Within PBEsol, IrNi3Ge2Si2 (Pm) (+2.4% uniaxial strain along [001]) is found to have a mean atomic volume of 13.2 Å³ per atom.

Hf3Mn2Pd (P4/mmm) was studied in MACE-MPA-0 (machine-learned potential), where its mean atomic volume equals 16.6 Å³ per atom.

Within r2SCAN, Y3Ir2AgIn3 (P-62m) (at 8 GPa) is found to have a mean atomic volume of 20.3 Å³ per atom.

Within r2SCAN, CoCuO4 (I4_1md) (at 12 GPa) is found to have a mean atomic volume of 8.5 Å³ per atom.

Within r2SCAN, Zr4NO (I41md) is found to have a mean atomic volume of 16.1 Å³ per atom.

InAl2GaSb3As (Pm) was studied in PBEsol, where its mean atomic volume equals 28.7 Å³ per atom.

Within MACE-MPA-0 (machine-learned potential), ScPt5Sb (P4/mmm) is found to have a mean atomic volume of 17.7 Å³ per atom.

Hf2ZrVMn2Si4 (Cm) (+0.8% [010] uniaxial strain) was studied in PBEsol, where its mean atomic volume equals 15.0 Å³ per atom.

ZrPdAuTl (F-43m) was studied in OFR2, where its mean atomic volume equals 18.7 Å³ per atom.

Nb3CrC3 (R3m) was studied in PBEsol, where its mean atomic volume equals 11.3 Å³ per atom.

Within PBEsol, CoAg6 (R-3m) is found to have a mean atomic volume of 15.8 Å³ per atom.

YAgSn (P63mc) (+3.6% biaxial strain in the (0001) plane) was studied in r2SCAN, where its mean atomic volume equals 25.0 Å³ per atom.

MnCoB2 (Pmc2_1) (at 2 GPa) was studied in r2SCAN, where its mean atomic volume equals 8.0 Å³ per atom.

Within GAM, TiNi5Cu2 (I4/mmm) (biaxial ε∥ = +0.8%, (001) plane) is found to have a mean atomic volume of 11.8 Å³ per atom.

Ba2CaRuSe6 (I4/m) (biaxial ε∥ = +2.4%, (001) plane) was studied in r2SCAN, where its mean atomic volume equals 28.6 Å³ per atom.

CoPdO3 (R3c) was studied in PBEsol, where its mean atomic volume equals 9.7 Å³ per atom.